Formula	Space group	Method	Remark	Result
AlBiInP	#160	PBE	doubtful	D(E) averaged from about 0.2 eV below to about 0.2 eV above E$_{F}$ 0.027 states/eV per atom
MnSn$_{3}$Te$_{4}$	#221	SevenNet-0 (machine-learned potential)	not the ground state	bulk elastic modulus 28 GPa